Within r²SCAN, gold on the zirconium site in monoclinic zirconia (No. 14) (net magnetization 1 μB (q = -4), 0 μB (q = -5)) (remark: it has rearranged away from the named sites; one charge is never the lowest (negative U); an unsure charge correction; such energies were too low in their lab check) is found to have a vertical photoionisation energy for electron release from charge state -5 of 2.03 eV.